First-principles data

| crystal | space group | theory | result |
|---|---|---|---|
| francium sodium chloride Fr2Na3Cl5 | Immm, no. 71 | r2SCAN+rVV10 | hole mass along the b-axis 6.5 mₑ; hole effective mass along the a axis 13 mₑ |
| C18H20MnN4O8 | P-1, no. 2 | r2SCAN+rVV10 | effective mass of holes at 11° to the ab-plane normal 24 mₑ |
| terbium neptunium nitride Tb2NpN4 | Pbam, no. 55 | r²SCAN | hole effective mass along the a axis 4.6 mₑ; hole mass along the b-axis 4.8 mₑ |
| thallium copper protactinium selenide TlCuPaSe3 | Cmcm, no. 63 | r2SCAN+rVV10 | hole effective mass along the a axis 22 mₑ |
| LiNdP4N8 | Pnma | r²SCAN | hole mass along the b-axis 2.5 mₑ; hole effective mass along the a axis 4.1 mₑ; mh* along c 8.2 mₑ |
| sodium chromium americium oxide NaCr2AmO8 | I-4m2, no. 119 | r²SCAN | hole eff. mass (ab plane) 19 mₑ; mh* along c 7.7 mₑ |
| sodium lanthanum niobium oxide NaLaNb2O7 | I-4m2, no. 119 | r²SCAN | hole eff. mass (ab plane) 2.1 mₑ |
| Zr2N2Te | Immm, no. 71 | r²SCAN | hole mass along the b-axis 0.34 mₑ; hole effective mass along the a axis 1.1 mₑ; mh* along c 6.6 mₑ |
| K2ZnP2O7 | P42/mnm | r²SCAN | hole eff. mass (ab plane) 3.8 mₑ; mh* along c 3.3 mₑ |
| C8H7F3O | P212121 | r2SCAN+rVV10 | hole effective mass along the a axis 1.1 mₑ |
| BaAlNbO5 | C2/c | r²SCAN | mh* (6° from a*) 1.2 mₑ; hole mass along the b-axis 4.5 mₑ; hole band mass in a direction inclined at 6° to [001] 4.5 mₑ |
| Na2ZnTiO4 | I-4 | r²SCAN | hole eff. mass (ab plane) 2.7 mₑ; mh* along c 15 mₑ |
| Rb2Zn2Te2S | C2/m, no. 12 | r2SCAN+rVV10 | hole mass along the b-axis 0.27 mₑ; hole band mass in a direction inclined at 4° to [001] 3.5 mₑ; mh* (4° from a*) 4.0 mₑ |
| copper chromium sulfide Cu2CrS4 | P-42m, no. 111 | r2SCAN+rVV10 | hole eff. mass (ab plane) 0.55 mₑ; mh* along c 37 mₑ |
| Na3LiCrSbO6 | C2 | r2SCAN+U | hole mass along the b-axis 4.4 mₑ; m* of holes at 3° from the a-axis 13 mₑ; effective mass of holes at 3° to the ab-plane normal 41 mₑ |
| LiSr2Al(CN2)4 | C2/c | r²SCAN | hole mass along the b-axis 1.4 mₑ; effective mass of holes at an angle of 3° to [10−1] 2.5 mₑ; effective mass of holes at an angle of 3° to [101] 5.2 mₑ |
| Na5CuO2Te | P4/mmm, no. 123 | r²SCAN | hole eff. mass (ab plane) 3.9 mₑ; mh* along c 1.7 mₑ |
| RbPu2SbS8 | Cm | r2SCAN+rVV10 | m* of holes at 4° from the a-axis 0.77 mₑ; hole mass along the b-axis 1.2 mₑ; effective mass of holes at 4° to the ab-plane normal 16 mₑ |
| CsRbAl2F8 | R-3 | r²SCAN | hole eff. mass (ab plane) 19 mₑ; mh* along c 7.7 mₑ |
| BaCu2F8 | C2 | r²SCAN | hole band mass in a direction inclined at 2° to [001] 6.2 mₑ; hole mass along the b-axis 7.6 mₑ; mh* (2° from a*) 16 mₑ |
| K2NaBO3 | C2, no. 5 | r²SCAN | hole effective mass along the a axis 12 mₑ; hole mass along the b-axis 21 mₑ |
| Na5Y4Si4O16F | I-4, no. 82 | r²SCAN | hole eff. mass (ab plane) 19 mₑ; mh* along c 5.0 mₑ |
| rubidium plutonium telluride RbPuTe2 | P6_3/mmc, no. 194 | r2SCAN+rVV10 | hole eff. mass (ab plane) 0.28 mₑ; mh* along c 16 mₑ |
| InGeS3 | C2/m | r2SCAN+rVV10 | hole mass along the b-axis 0.70 mₑ; mh* (11° from a*) 1.4 mₑ; hole band mass in a direction inclined at 11° to [001] 3.8 mₑ |